When LaBi (100) on a Si₂CN₄ (100) substrate is calculated with r2SCAN+rVV10 (remark: this method failed a lab check: work of separation), the work of separation is 1.00 J/m².
When R-3m PtCoO2(0001) on I41/a CaZnF4(112) is calculated with r2SCAN+rVV10 (remark: this method failed a lab check: work of separation), the work of separation is 1.88 J/m².
We ran r2SCAN+rVV10 with HSE06 band edges on ZnFe₂O₄ (110) on a Mg₂GeO₄ (110) substrate and found that its valence offset (film less substrate) is 1.66 eV and its conduction offset (film less substrate) is -0.705 eV.
When Ir₃Si₄ (100) on a bcc W (111) substrate is calculated with r2SCAN+rVV10, the work of separation is 4.70 J/m², the shortest distance across is 2.43 Å and the contact potential is 0.658 eV.
When an YSi/AlP (001) Schottky junction is calculated with r2SCAN meta-GGA, the interface energy is 0.0540 J/m².
When a Ni₃Lu/amorphous SiO₂ gate stack is calculated with r2SCAN with HSE06 band edges (remark: a learned potential made the glass; doubtful), the hole barrier is 5.17 eV.
We ran r2SCAN+rVV10 with HSE06 band edges on ZnGa₂Se₄ (100) on a KMgF₃ (100) substrate and found that its valence offset (film less substrate) is 2.32 eV and its conduction offset (film less substrate) is -5.05 eV.
When an Y₃Si₅/Si (110) Schottky junction is calculated with r2SCAN meta-GGA, the interface energy is 0.944 J/m².